formula	symmetry	theory	calculated VBM–CBM gap [eV]
Al5Ga3N4P4	P1	LMBJ	1.20